θ-alumina, Mn diffusing interstitially, path: the lowest for long-range travel along one line, charge +2
functional: hybrid DFT (HSE06)
remark: the supercell may bias an open shell's anisotropy; not checked against measurements
slope of migration energy vs. tensile biaxial strain in the (001) plane: -96 meV/%
strain sensitivity of the diffusion (migration) barrier, ∂E_m/∂ε, uniaxial stress along [100], tension positive: -6 meV/%